First-principles data

| Crystal | Space group | Theory | Result |
|---|---|---|---|
| K2HfHF5 | Amm2, #38 | HSE06+BSE | binding energy E_bind of the lowest momentum-direct exciton 1.884 eV; lowest bright exciton energy 4.816 eV; photon energy at which the absorption coefficient reaches 10 μm⁻¹ 4.628 eV; R(589 nm) 6.665 %; index of refraction at 589 nm 1.696 |
| S | C2/c | HSE06+BSE | binding energy E_bind of the lowest momentum-direct exciton 0.665 eV; lowest bright exciton energy 2.467 eV |